DFT results

Within r²SCAN, an Os-on-Si substitution in alpha-quartz silica (spin-polarized, total moment 1 μB at charge state +1 and 0 μB at charge state 0) (remark: the spin is unsure; such energies were too low in their lab check) is found to have a vertical emission energy if radiative (electron capture at charge +1) of 2.98 eV, a vertical photoionization energy (electron release from charge 0) of 5.13 eV, a vertical emission energy if radiative (hole capture at charge 0) of 1.48 eV and a vertical photoionization energy (hole release from charge +1) of 3.63 eV.

A vacancy of Si in diamond cubic Si (space group Fd-3m) (net spin 1 μB at charge +1 and 0 μB at charge 0) was studied in r²SCAN (remark: the spin is unsure; a lower electronic state was found; may be wrong, to judge by measurements; such energies were too low in their lab check), where its vertical emission energy if radiative (electron capture at charge +1) equals 0.40 eV and its vertical photoionization energy (hole release from charge +1) equals 0.38 eV.

A Rh-on-Al substitution in sapphire (alumina) (spin-polarized, total moment 1 μB at charge state -1 and 2 μB at charge state -2) was studied in DD-r2SCAN (remark: such values missed their lab check), where its vertical emission energy if radiative (electron capture at charge -1) equals 1.41 eV, its vertical photoionization energy (electron release from charge -2) equals 4.86 eV, its vertical emission energy if radiative (hole capture at charge -2) equals 5.29 eV and its vertical photoionization energy (hole release from charge -1) equals 8.74 eV.

A Re-on-Zr substitution in monoclinic zirconia (space group P2_1/c, monoclinic) (spin-polarized, total moment 0 μB at charge state +3 and 1 μB at charge state +2) was studied in HISS (remark: the host also self-traps holes; such values missed their lab check), where its vertical emission energy if radiative (hole capture at charge +2) equals 0.70 eV and its vertical photoionization energy (hole release from charge +3) equals 2.68 eV.

Rh in an interstitial position in 4H-silicon carbide (spin-polarized, total moment 0 μB at charge state +3 and 1 μB at charge state +2) was studied in DD-r2SCAN (remark: such values missed their lab check), where its vertical emission energy if radiative (electron capture at charge +3) equals 2.39 eV, its vertical photoionization energy (electron release from charge +2) equals 3.24 eV, its vertical emission energy if radiative (hole capture at charge +2) equals 0.26 eV and its vertical photoionization energy (hole release from charge +3) equals 1.12 eV.

Si on N's site in wurtzite GaN (space group P63mc) (net spin 0 μB at charge +3 and 1 μB at charge +2) was studied in r²SCAN (remark: it has rearranged away from the named sites; one charge is never the lowest (negative U); the same atoms are lower as another defect; such energies were too low in their lab check), where its vertical emission energy if radiative (electron capture at charge +3) equals 0.93 eV, its vertical photoionization energy (electron release from charge +2) equals 2.10 eV, its vertical emission energy if radiative (hole capture at charge +2) equals 0.27 eV and its vertical photoionization energy (hole release from charge +3) equals 1.44 eV.

Within HSE06, an Os-on-Hf substitution in m-hafnium oxide (spin-polarized, total moment 2 μB at charge state 0 and 1 μB at charge state -1) (remark: the host also self-traps holes; such energies were too low in their lab check) is found to have a vertical emission energy if radiative (hole capture at charge -1) of 2.71 eV and a vertical photoionization energy (hole release from charge 0) of 4.39 eV.

Within HSE06, a Si-on-N substitution in wurtzite aluminum nitride (space group P6_3mc, hexagonal) (spin-polarized, total moment 1 μB at charge state 0 and 0 μB at charge state -1) (remark: such energies were too low in their lab check) is found to have a vertical emission energy if radiative (electron capture at charge 0) of 1.96 eV, a vertical photoionization energy (electron release from charge -1) of 3.35 eV, a vertical emission energy if radiative (hole capture at charge -1) of 2.25 eV and a vertical photoionization energy (hole release from charge 0) of 3.63 eV.

Within HSE06, a Mn-on-Si substitution in beta-silicon nitride (spin-polarized, total moment 2 μB at charge state +1 and 3 μB at charge state 0) (remark: such energies were too low in their lab check) is found to have a vertical emission energy if radiative (electron capture at charge +1) of 4.31 eV and a vertical photoionization energy (hole release from charge +1) of 1.46 eV.

Within r²SCAN, a N-on-O substitution in β-gallium oxide (space group C2/m, monoclinic) (O site surrounded by 4 Ga atoms averaging 2.01 Å away, m_tot(q = 0) = 1 μB, m_tot(q = -1) = 0 μB, q = 0 not in its ground-state configuration) (remark: such energies were too low in their lab check) is found to have a vertical emission energy if radiative (electron capture at charge 0) of 0.73 eV.

Fe in an interstitial position in zinc-blende Si0.5Ge0.5 (chemically ordered alloy, total spin moment of 3 μ_B in the +1 charge state and 2 μ_B in the 0 charge state) was studied in r²SCAN (remark: such energies were too low in their lab check), where its vertical emission energy if radiative (electron capture at charge +1) equals 0.55 eV, its vertical photoionization energy (electron release from charge 0) equals 0.74 eV and its vertical photoionization energy (hole release from charge +1) equals 0.22 eV.

Within r²SCAN, a complex of a Si-on-Ga substitution and an As monovacancy in zinc-blende gallium arsenide (spin-polarized, total moment 1 μB at charge state +1 and 0 μB at charge state 0) (remark: one charge is never the lowest (negative U); such energies were too low in their lab check) is found to have a vertical emission energy if radiative (electron capture at charge +1) of 0.55 eV and a vertical photoionization energy (hole release from charge +1) of 0.41 eV.

A vacancy of Zn in wurtzite ZnO (space group P63mc) (net spin 1 μB at charge -1 and 0 μB at charge -2) was studied in HISS (remark: such values missed their lab check), where its vertical emission energy if radiative (electron capture at charge -1) equals 0.76 eV, its vertical photoionization energy (electron release from charge -2) equals 2.75 eV, its vertical emission energy if radiative (hole capture at charge -2) equals 0.71 eV and its vertical photoionization energy (hole release from charge -1) equals 2.71 eV.